Calculated properties

Q: What does DFT (PBEsol) give for the (110) surface of BiFr3 in #225 (9.9 Å thick) (remark: doubtful)?
A: The density of states within about 0.2 eV of the Fermi level is 0.659 states/eV per atom.

Q: What does r2SCAN meta-GGA give for a nanosheet of CoFeTe4 in #10 (2-layer)?
A: The density of states within about 0.2 eV of the Fermi level is 0.404 states/eV per atom, the spin polarisation near the Fermi level is -15.73 % and the largest spin moment on one atom is 2.302 μB.

Task: estimate the HSE06 hybrid DFT result for the (010) surface of NiVGe in #11 (10.1 Å thick).
Answer: density of states within about 0.2 eV of the Fermi level 0.499 states/eV per atom

Q: What does GAM give for the (110) surface of Pt8Ru in #139 (17.6 Å thick)?
A: The density of states within about 0.2 eV of the Fermi level is 1.916 states/eV per atom.

Task: estimate the DFT-LDA result for the (11-20) surface of CuCoRu2 in #187 (5.2 Å thick).
Answer: density of states within about 0.2 eV of the Fermi level 1.592 states/eV per atom, spin polarisation near the Fermi level -3.98 % and largest spin moment on one atom 1.539 μB

Task: estimate the HSE06 hybrid DFT result for the (100) surface of SnPdZr in #62 (13.0 Å thick).
Answer: density of states within about 0.2 eV of the Fermi level 0.339 states/eV per atom

Q: What does r2SCAN meta-GGA give for the (100) surface of RhScSi3 in #65 (5.9 Å thick)?
A: The density of states within about 0.2 eV of the Fermi level is 0.592 states/eV per atom.

Q: What does DFT-LDA give for Mn2Ge in #139?
A: The density of states within about 0.2 eV of the Fermi level is 1.187 states/eV per atom, the spin polarisation near the Fermi level is 4.95 % and the largest spin moment on one atom is 1.784 μB.

Task: estimate the DFT (PBEsol) result for the (10-10) surface of Pt2V3Nb3 in #155 (4.0 Å thick).
Answer: density of states within about 0.2 eV of the Fermi level 1.196 states/eV per atom

Q: What does r2SCAN meta-GGA give for the (100) surface of MnSr2O3Cl in #129 (9.6 Å thick)?
A: The density of states within about 0.2 eV of the Fermi level is 0.100 states/eV per atom, the spin polarisation near the Fermi level is 100 % and the largest spin moment on one atom is 3.421 μB.

Task: estimate the DFT (PBEsol) result for the (110) surface of RhNb8 in #139 (6.8 Å thick).
Answer: density of states within about 0.2 eV of the Fermi level 1.157 states/eV per atom

Task: estimate the HSE06 hybrid DFT result for the (110) surface of Cu2AgMg3 in #123 (4.4 Å thick) (remark: doubtful).
Answer: density of states within about 0.2 eV of the Fermi level 0.393 states/eV per atom

Q: What does r2SCAN meta-GGA give for Ga3In in #139?
A: The density of states within about 0.2 eV of the Fermi level is 0.354 states/eV per atom and the mean Fermi velocity is 15.76 10⁵ m/s.

Q: What does r2SCAN meta-GGA give for the (010) surface of Sr2CeIrO6 in P21/c (11.7 Å film)?
A: The density of states within about 0.2 eV of the Fermi level is 0.214 states/eV per atom, the spin polarisation near the Fermi level is -88.41 % and the largest spin moment on one atom is 0.448 μB.

Q: What does DFT-LDA give for a nanosheet of Zr4Se3Te5 in #6 (2-layer)?
A: The density of states within about 0.2 eV of the Fermi level is 0.224 states/eV per atom.

Q: What does HSE06 hybrid DFT give for the (110) surface of Ca2SrBa3 in #123 (13.2 Å thick)?
A: The density of states within about 0.2 eV of the Fermi level is 1.076 states/eV per atom.

Task: estimate the SG4 result for the (100) surface of Ni6SiS2 in #107 (3.5 Å thick).
Answer: density of states within about 0.2 eV of the Fermi level 1.163 states/eV per atom

Q: What does vdW-DF-cx give for the (100) surface of CoZr3Ge2 in #62 (10.6 Å thick)?
A: The density of states within about 0.2 eV of the Fermi level is 0.743 states/eV per atom.

Q: What does HISS give for the (100) surface of NbScSi in #139 (5.7 Å thick)?
A: The density of states within about 0.2 eV of the Fermi level is 0.567 states/eV per atom.

Task: estimate the DFT (PBEsol) result for Al3Cu2Sr4 in #12.
Answer: density of states within about 0.2 eV of the Fermi level 0.672 states/eV per atom

Q: What does HSE12s give for the (010) surface of YNiZn3 in P21/m (6.0 Å film)?
A: The density of states within about 0.2 eV of the Fermi level is 0.408 states/eV per atom.

Q: What does N12 give for the (010) surface of La3Ni2Si3 in Cmcm (10.9 Å film)?
A: The density of states within about 0.2 eV of the Fermi level is 0.701 states/eV per atom.

Q: What does r2SCAN meta-GGA give for the (110) surface of Ru2NbTi in #123 (8.6 Å thick) (remark: doubtful)?
A: The density of states within about 0.2 eV of the Fermi level is 0.695 states/eV per atom.

Q: What does DFT (PBEsol) give for the (110) surface of NiLaCa2 in #99 (10.0 Å thick)?
A: The density of states within about 0.2 eV of the Fermi level is 1.004 states/eV per atom.